Calculated properties

r2SCAN+rVV10 run on I1 Ir2 La2 (space group R-3m, rhombohedral) finished: theoretical density = 9.25 g cm⁻³, E_hull (compound itself excluded from the hull) = 6 meV atom⁻¹, atomisation energy per atom = 6.11 eV/atom, N(EF) = 0.48 per eV per atom